First-principles data

1. Ag4BaGe2 (Cmmm): DFT (r2SCAN) magnetization M 0.00 μB per atom